Simulation summary

Within GGA-PBEsol, RhPdZnGa [F-43m, no. 216] (remark: without LO-TO splitting) is found to have a top zone-centre optical mode of 202 cm-1.